Q: What does r2SCAN give for a Si vacancy with added 4 H near the interface of amorphous SiO2 on amorphous InGaZnO4 (1.8 Å into the amorphous SiO2 from interface 1) (remark: one site in one model; includes a wider rearrangement of the stack; an unsure charge correction; not checked against measurements)?
A: The energy gained by binding 4 separate interstitial H atoms from 4.1 Å into a-SiO2 (positive if bound), E_F at the bottom of the a-InGaZnO4 conduction band is 7.88 eV.